DFT results

With PBE, we obtain for tetragonal NaCrN2 [I-42d] (-1.6% biaxial strain in the (001) plane) a mean atomic volume of 13.3 Å3/atom.